A surface O atom (bonded to 4 Zn; 0.1 Å below the adsorbate-free surface's top heavy atom) beside the adsorbed product of the step WF6 → WF5* + F* on bare wurtzite ZnO(10-10) (coverage 0.75 per nm²) was studied in r2SCAN+rVV10 (remark: the product may have lower forms), where its length of the shortest oxygen–zinc bond equals 1.90 Å and its longest O–Zn bond length equals 2.12 Å.